With r2SCAN meta-GGA, we obtain for MgZnSeS (R3m) (remark: signs depend on the cell's orientation) a piezo constant e15 of 0.10 C/m2, a piezo constant e22 of 0.13 C/m2, a piezo constant e31 of 0.11 C/m2 and a piezo constant e33 of -0.22 C/m2.
With HSE06 hybrid DFT, we obtain for the Ga(2p3/2) photoemission peak of ordered In0.5Ga0.5N (Pmc2_1) a binding energy with respect to the top of the valence band of 1112.40 eV.
Calculations on HfZrO4 (I4_1md) with HSE06 hybrid DFT yield an ε∞ of 4.22, a real part of the refractive index of 2.05, a birefringence Δn of 0.116, a normal-incidence reflectance below the band gap of 0.119 and an electronic part of the polarisability (αel) of 9.42 Å³ per formula unit.
With r2SCAN+rVV10, we obtain for Sr8P5F (I-4) a calculated minimum direct band gap of 1.33 eV.
With r2SCAN + SOC, we obtain for Zr2Ni2GaBi (I-42d) (remark: The undoped crystal's own electrons and holes change the coefficient by 10 μV/K or more up to 10¹⁹ per cm³ at 600 K and up to 10²⁰ at 900 K, and the second set's often at heavier doping and lower temperature too. Those values, of which some even have their sign reversed, hang on the gap, and on giving electrons and holes the same relaxation time. HSE06 gives these bands a gap of 0.60 eV) an electrical conductivity per relaxation time σ/τ of the undoped material at 300 K of 2.6e-05 ×10¹⁸ per Ω m s, an electrical conductivity per relaxation time σ/τ of the undoped material at 600 K of 0.034 ×10¹⁸ per Ω m s and an electrical conductivity per relaxation time σ/τ of the undoped material at 900 K of 0.47 ×10¹⁸ per Ω m s.
Calculations on holes in YPO4 (P21/c) with r2SCAN + SOC (remark: The holes are so heavy that they may hop rather than move in bands, which the calculation assumes) yield a S at carrier concentration 1e+18 cm⁻³ and T = 300 K of 732 μV K⁻¹, a S at carrier concentration 1e+19 cm⁻³ and T = 300 K of 533 μV K⁻¹, a S at carrier concentration 1e+20 cm⁻³ and T = 300 K of 336 μV K⁻¹ and a S at carrier concentration 1e+21 cm⁻³ and T = 300 K of 141 μV K⁻¹.
With r2SCAN + SOC, we obtain for Y6PdBr10 (P-1) (remark: The undoped crystal's own electrons and holes change the coefficient by 10 μV/K or more up to 10¹⁹ per cm³ at 600 K and up to 10²⁰ at 900 K, and the second set's often at heavier doping and lower temperature too. Those values, of which some even have their sign reversed, hang on the gap, and on giving electrons and holes the same relaxation time. r2SCAN usually makes a gap too narrow. HSE06 gives these bands a gap of 0.72 eV) an undoped electrical conductivity over relaxation time along the third principal axis at 300 K of 0.00025 ×10¹⁸ per Ω m s, an undoped electrical conductivity over relaxation time along the third principal axis at 600 K of 0.060 ×10¹⁸ per Ω m s and an undoped electrical conductivity over relaxation time along the third principal axis at 900 K of 0.44 ×10¹⁸ per Ω m s.
With HSE06 + SOC, we obtain for Na2PtC2 (P-3m1) an intrinsic charge-carrier density (ni, 300 K) of 1.4e+14 cm^-3, an intrinsic charge-carrier density (ni, 600 K) of 1.8e+17 cm^-3 and an intrinsic charge-carrier density (ni, 900 K) of 2.7e+18 cm^-3.
With r2SCAN meta-GGA, we obtain for BaPtSi (P2_13) (remark: without LO-TO splitting) a highest optical phonon frequency at Γ of 354 cm^-1.
Calculations on Ba2As6O11 (P1) with HSE06 hybrid DFT yield an ε∞ of 3.52, a real part of the refractive index of 1.88, a birefringence Δn of 0.147, a normal-incidence reflectance below the band gap of 0.093 and an electronic part of the polarisability (αel) of 35.0 Å³ per formula unit.
With r2SCAN and r2SCAN+rVV10, we obtain for BaLaAuSe3 (Cmcm) an ε(0) of 16.4.
Calculations on Cu2GaAlSe4 (I-4) with r2SCAN meta-GGA yield an E_above_hull of 1 meV per atom, an energy of cohesion of 3.70 eV atom⁻¹ and a density of 5.16 g/cm3.
Calculations on FeCrV4O12 (C2) (at 300 K) with r2SCAN+U yield an a-axis lattice thermal conductivity of a single 100 nm grain of 2.2 W/m·K, a lattice thermal conductivity κL of an individual 100 nm crystallite along the b axis of 2.7 W/m·K and a lattice thermal conductivity along the c axis within a single 100 nm grain of 3.6 W/m·K.
Calculations on Ag2Ga2GeO6 (C2/m) with r2SCAN + SOC yield a relaxation-time-normalized electrical conductivity of the undoped crystal along its most conductive axis at 900 K of 0.0016 ×10¹⁸ per Ω m s, a σ2/τ (undoped, 900 K) of 0.0012 ×10¹⁸ per Ω m s and an undoped electrical conductivity over relaxation time along the third principal axis at 900 K of 0.0012 ×10¹⁸ per Ω m s.
Calculations on electron transport in Mg4P6ON12 (I-43m) with HSE06 + SOC yield a S at carrier concentration 1e+18 cm⁻³ and T = 900 K of -584 μV K⁻¹, a S at carrier concentration 1e+19 cm⁻³ and T = 900 K of -387 μV K⁻¹, a S at carrier concentration 1e+20 cm⁻³ and T = 900 K of -200 μV K⁻¹ and a S at carrier concentration 1e+21 cm⁻³ and T = 900 K of -60 μV K⁻¹.
With r2SCAN+rVV10, we obtain for Ta2Sb2S7 (Imm2) (calculated at 600 K) a phonon thermal conductivity of 1.4 W/m·K, a monoisotopic lattice thermal conductivity of 1.4 W/m·K, a lattice thermal conductivity κL for 100 nm grains of 1.1 W/m·K, a lattice thermal diffusivity (D_lat) of 0.91 mm²/s, a heat capacity at constant volume (Cv) of 1.58 MJ/(m³ K) and a heat-capacity-weighted relative anharmonic linewidth (% of phonon frequency) of 4.2.
Calculations on Ca(OH)Cl (P6_3mc) with r2SCAN meta-GGA (remark: signs depend on the cell's orientation) yield an electrooptic constant r33 of -3.15 pm/V, an electrooptic constant r51 of -0.17 pm/V and an electrooptic constant r13 of 0.16 pm/V.
Calculations on La6IrO12 (R-3) with r2SCAN meta-GGA yield an average phonon frequency of the La atoms of 138 cm^-1, an average phonon frequency of the Ir atoms of 188 cm^-1 and an average phonon frequency of the O atoms of 365 cm^-1.
With r2SCAN meta-GGA, we obtain for LiSr3OsO6 (R-3c) (calculated at 300 K) a phonon frequency at 50% of cumulative κ_lat (grain size 100 nm) of 71 cm^-1 and a phonon frequency at 90% of cumulative κ_lat (grain size 100 nm) of 194 cm^-1.
Calculations on p-type conduction in MgCdZn2O4 (I-42m) with r2SCAN + SOC yield a S at carrier concentration 1e+18 cm⁻³ and T = 600 K of 752 μV K⁻¹, a S at carrier concentration 1e+19 cm⁻³ and T = 600 K of 554 μV K⁻¹, a S at carrier concentration 1e+20 cm⁻³ and T = 600 K of 361 μV K⁻¹ and a S at carrier concentration 1e+21 cm⁻³ and T = 600 K of 192 μV K⁻¹.
With r2SCAN and HSE06, we obtain for K2IrF6 (P-3m1) an ε(0) of 6.2.
With r2SCAN meta-GGA, we obtain for CeHf3O8 (P1) (calculated at 600 K) an a-axis lattice thermal conductivity of 2.8 W/m·K, a lattice thermal conductivity κl in the b direction of 3.0 W/m·K and a c-axis phonon thermal conductivity kph of 2.8 W/m·K.
With r2SCAN + SOC, we obtain for ordered Ga0.5Al0.5Sb (R3m) (remark: The undoped crystal's own electrons and holes change the coefficient by 10 μV/K or more up to 10¹⁸ per cm³ at 600 K and up to 10¹⁹ at 900 K, and the second set's often at heavier doping and lower temperature too. Those values hang on the gap, and on giving electrons and holes the same relaxation time. r2SCAN usually makes a gap too narrow. HSE06 gives these bands a gap of 0.81 eV) an electrical conductivity per relaxation time σ/τ of the undoped material at 300 K of 5.1e-05 ×10¹⁸ per Ω m s, an electrical conductivity per relaxation time σ/τ of the undoped material at 600 K of 0.019 ×10¹⁸ per Ω m s and an electrical conductivity per relaxation time σ/τ of the undoped material at 900 K of 0.19 ×10¹⁸ per Ω m s.
With HSE06 + SOC, we obtain for electron transport in LaNb3O9 (P2_1/m) a S at carrier concentration 1e+18 cm⁻³ and T = 300 K of -581 μV K⁻¹, a S at carrier concentration 1e+19 cm⁻³ and T = 300 K of -386 μV K⁻¹, a S at carrier concentration 1e+20 cm⁻³ and T = 300 K of -207 μV K⁻¹ and a S at carrier concentration 1e+21 cm⁻³ and T = 300 K of -73 μV K⁻¹.